Computed values

LDA (VWN) gives cubic Sr4TeSe3 (Pm-3m, No. 221) (remark: doubtful: it includes the strain energy of another functional's geometry) a mixing energy relative to SrSe and SrTe in the Fm-3m structure of 33.62 meV/atom.